Calculated properties

formula  space group  system  theory  remark  result
t-HfO<sub>2</sub> (100) slab in vacuum (P42/nmc, 8 cation layers)  -  indexed with a = 3.6 Å, b = 3.6 Å, c = 5.2 Å, clean slab biaxially strained by -3%  one-shot HSE06 on r2SCAN+rVV10 orbitals and geometries  not checked against measurements; the film left that phase as it relaxed, and what it became depends on the search  slab excess energy over the equally strained bulk, divided by the combined area of both faces 0.994 J/m^2; relative energy (unstrained monoclinic P21/c bulk taken as zero) 495.1 meV per cation
InAs (F-43m) with Mg on 3.12% of the In sites (5.6×10²⁰ cm⁻³)  -  periodic array of neutral dopants, at the undoped r2SCAN+rVV10 lattice, no spin-orbit coupling  TASK on r2SCAN geometries  not checked against measurements  distance of E<sub>F</sub> below the VB edge (undoped host, equal number of holes, jellium countercharge) 0.187 eV
gas-phase reaction In(NEtMe) → InH + MeN=CHMe  -  -  transition-state theory on CCSD(T)//PBE0-D3(BJ)  not checked against measurements; the saddle lies below the separated products  log10 of the HPL rate constant k∞ in s⁻¹ at 200 °C 0.0; log10 of the HPL rate constant k∞ in s⁻¹ at 300 °C 2.4; log10 of the HPL rate constant k∞ in s⁻¹ at 400 °C 4.1
cubic Mo  Im-3m, cubic  randomly distributed N interstitials, N<sub>defects</sub>/N<sub>sites</sub> = 6.0/100  PBEsol  -  typical N–N NN distance 3.94 Å; typical separation of N from its nearest Mo neighbour 1.96 Å; typical Mo–Mo NN distance 2.64 Å